ZnInGaO₄ (R3m, No. 160), substitutional cobalt on the zinc site (Co_Zn), ordered model, neutral, 3 unpaired electrons, 1e20 defects/cm³, 300 K, relaxation-time approximation; r2SCAN + T-matrix and Boltzmann transport (remark: this method missed its lab check; leaves out scattering by the defect's spin or reorientation; the real, disordered material conducts heat much less well); phonon frequency f_50 at 50% of the accumulated κ_ph: 1.8 THz; MFP at the 50% point of the phonon thermal conductivity accumulation function: 160 nm
4H-SiC (P6₃mc, No. 186), nickel interstitial defect (Niᵢ), 4H polytype, charge +1, 1 unpaired electron, no free-carrier scattering, 1e20 defects/cm³, 300 K, relaxation-time approximation; r2SCAN + T-matrix and Boltzmann transport (remark: this method missed its lab check on dopants that give free carriers; the defect's scattering is probably a little low; leaves out scattering by the defect's spin or reorientation; rough, as its electronic state depends on the k-points); phonon frequency f_50 at 50% of the accumulated κ_ph: 2.4 THz; MFP at the 50% point of the phonon thermal conductivity accumulation function: 860 nm
bixbyite In₂O₃ (Ia3̄, No. 206), substitutional nickel on the indium site (Ni_In), S6-symmetric In site, charge -1, 2 unpaired electrons, no free-carrier scattering, 1e20 defects/cm³, 300 K, relaxation-time approximation; HSE06 (partly with r2SCAN force constants) + T-matrix and Boltzmann transport (remark: the same calculation in r2SCAN missed its lab check on dopants that give free carriers; the defect's scattering is probably a little low; leaves out scattering by the defect's spin or reorientation); phonon frequency f_50 at 50% of the accumulated κ_ph: 1.5 THz; MFP at the 50% point of the phonon thermal conductivity accumulation function: 120 nm
zinc-blende GeSi (F-43m), Cr on Ge's site, ordered model, charge -1, 3 unpaired electrons, no free-carrier scattering, 1e20 defects/cm³, 300 K, relaxation-time approximation; r2SCAN + T-matrix and Boltzmann transport (remark: this method missed its lab check on dopants that give free carriers; leaves out scattering by the defect's spin or reorientation; rough, as its electronic state depends on the k-points; the real, disordered material conducts heat much less well); phonon frequency f_50 at 50% of the accumulated κ_ph: 3.3 THz; MFP at the 50% point of the phonon thermal conductivity accumulation function: 50 nm